Computed values

tetragonal GeP
functional: mBEEF
density of states within about 0.4 eV of the Fermi level: 0.237 states/eV per atom

monoclinic Hf4Zr2CN5 (space group C2/m), P incorporated on the N sublattice (PN) (site 2 of 3), 1 in 15
functional: r²SCAN
density of states within about 0.4 eV of the Fermi level: 0.282 states/eV per atom

tetragonal PtCu3 (space group I4/mmm), Pd incorporated on the Cu sublattice (PdCu) (site 2 of 2), 1 in 24
functional: r²SCAN
density of states within about 0.4 eV of the Fermi level: 0.388 states/eV per atom

A15 V3Pd (space group Pm-3n), W incorporated on the Pd sublattice (W(Pd)), 1 in 8
functional: WC
density of states within about 0.4 eV of the Fermi level: 1.232 states/eV per atom

rhombohedral Sc4RhPd2Ga (space group R-3m), In incorporated on the Ga sublattice (InGa), 1 in 4
functional: vdW-DF
density of states within about 0.4 eV of the Fermi level: 0.658 states/eV per atom

monoclinic Co2PtAl3 (space group P2/m)
functional: r²SCAN
density of states within about 0.4 eV of the Fermi level: 0.422 states/eV per atom
shear modulus (Hill average): 106.0 GPa
Young's modulus (Hill average): 270.1 GPa
Poisson's ratio (Hill average): 0.274
longitudinal speed of sound in a polycrystal: 6.220 km/s
transverse speed of sound in a polycrystal: 3.468 km/s

orthorhombic Nb3AlC (space group Cmcm)
functional: PBEsol
density of states within about 0.4 eV of the Fermi level: 0.463 states/eV per atom

TaIr (space group Pmma), Cu substituting for Ir (site 1 of 2), 1 in 12
functional: r²SCAN-L
density of states within about 0.4 eV of the Fermi level: 0.769 states/eV per atom